Computed values

## amorphous InGaZnO4 (cooled at 3 K/ps), In atom (bonded to 6 O; 3.51 Å from the defect) at an O vacancy holding two H (charge 0; as two H on metals; the missing O was bonded to 2 In and 1 Ga; nearest metals Ga at 1.9 Å, In at 2.0 Å, In at 2.5 Å, Zn at 3.1 Å and Ga at 3.4 Å)
DFT (r2SCAN) results
remark: such values missed their lab check, which had only other elements; a learned potential made the glass
¹¹⁵In NMR quadrupolar coupling parameter C_Q: 195 MHz
quadrupolar asymmetry parameter ηQ: 0.60